Computed values

Ir3Zr2Hf in Immm, no. 71 by DFT (r2SCAN) → real part of the dielectric function at 633 nm 7.9, imaginary relative permittivity (2nk) at 633 nm 24
Ti3Rh12Sn in P4/mmm by DFT (r2SCAN) → real part of the dielectric function at 633 nm -5.5, imaginary relative permittivity (2nk) at 633 nm 38
Ti8IrPd3 in P4/mmm by DFT (r2SCAN) → real part of the dielectric function at 633 nm -1.4, imaginary relative permittivity (2nk) at 633 nm 28
Sn2Ga3NiSc3 in P-62m, no. 189 by DFT (r2SCAN) → real part of the dielectric function at 633 nm 3.9, imaginary relative permittivity (2nk) at 633 nm 21
Co3GdB2 in P6/mmm, no. 191 by DFT (r2SCAN) → real part of the dielectric function at 633 nm 0.06, imaginary relative permittivity (2nk) at 633 nm 21
Zn3Mg4 in I4/mmm, no. 139 by DFT (r2SCAN) → real part of the dielectric function at 633 nm -36, imaginary relative permittivity (2nk) at 633 nm 18
Sn2Ca3N2 in P21/m, no. 11 by DFT (r2SCAN) → real part of the dielectric function at 633 nm 9.0, imaginary relative permittivity (2nk) at 633 nm 8.9
SnAu6Ag5 in Immm, no. 71 by DFT (r2SCAN) → real part of the dielectric function at 633 nm -15, imaginary relative permittivity (2nk) at 633 nm 7.8
Ag6LaBa2 in P6/mmm, no. 191 by DFT (r2SCAN) → real part of the dielectric function at 633 nm -5.9, imaginary relative permittivity (2nk) at 633 nm 12
La2Ir in Pnma by DFT (r2SCAN) → real part of the dielectric function at 633 nm 3.9, imaginary relative permittivity (2nk) at 633 nm 14
SnZn2Rh5Y2 in P4/mbm, no. 127 by DFT (r2SCAN) → real part of the dielectric function at 633 nm -3.6, imaginary relative permittivity (2nk) at 633 nm 17
Bi4Au3AgBa2 in P-4m2, no. 115 by r2SCAN+rVV10 → real part of the dielectric function at 633 nm 2.8, imaginary relative permittivity (2nk) at 633 nm 18
AgMgCa2 in P4/mmm, no. 123 by DFT (r2SCAN) → real part of the dielectric function at 633 nm -7.6, imaginary relative permittivity (2nk) at 633 nm 7.2
IrW3B3 in Cmcm, no. 63 by DFT (r2SCAN) → real part of the dielectric function at 633 nm -1.0, imaginary relative permittivity (2nk) at 633 nm 30
NbSnS2 in P63/mmc, no. 194 by DFT (r2SCAN) → real part of the dielectric function at 633 nm 0.88, imaginary relative permittivity (2nk) at 633 nm 9.9
AlRu2Sb in Fm-3m, no. 225 by DFT (r2SCAN) → real part of the dielectric function at 633 nm 7.8, imaginary relative permittivity (2nk) at 633 nm 15